compound  symmetry  case  method  result
Sn2CGe  P6_3mc  +2% biaxial strain in the (0001) plane  optB86b-vdW  theoretical band gap 0.00 eV
HgBa2Ca2Fe3O8  P4/mmm  -  DFT (PBEsol)  formation enthalpy -1.95 eV/atom
Ba2LaTaO6  C2/m  -  PET-OMAD-S (machine-learned potential)  V/N 16.1 Å³ per atom
Mg3Zn5O8  P3m1  +2% biaxial strain in the (11-20) plane  DFT (PBEsol)  a-axis lattice constant 3.289 Å; lattice constant c 21.09 Å; crystal density 4.529 g/cm^3; mean distance to the closest neighbouring atom 1.984 Å; shortest Zn nearest-neighbour distance 1.987 Å; longest Zn bond length in the first coordination shell 2.001 Å
Rb2Pd3Se4  Fddd  -  HSE06 hybrid DFT  theoretical direct gap E_g,dir 1.857 eV
InGaAlN3  Cm  -  DFT (PBE)  shortest Al nearest-neighbour distance 1.895 Å; longest Al bond length in the first coordination shell 1.953 Å
Si5Ge3  P-43m  at 2 GPa  HSE06 hybrid DFT  theoretical band gap 1.02 eV
SrCa3O4  C2/m  -  DFT (PBE)  theoretical band gap 3.51 eV